Simulation summary

layer of atomic N on the Mo/Si-terminated tetragonal MoSi2(110) surface, N at a coverage of 5.6 × 10¹⁸ atoms m⁻²; BEEF-vdW on rescaled rev-vdW-DF2 geometries (remark: the same calculation in rev-vdW-DF2 missed its lab check on pure metals); mean E_ads per N from NH3(g) with release of 3/2 H2(g), negative for exothermic adsorption 0.14 eV
a layer of atomic N on the Si-terminated NiSi2(111) surface, 5.9 N atoms/nm²; rev-vdW-DF2 (remark: this method missed its lab check on pure metals; the layer reconstructs the surface, and other reconstructions may be lower); mean E_ads per N from NH3(g) with release of 3/2 H2(g), negative for exothermic adsorption 0.96 eV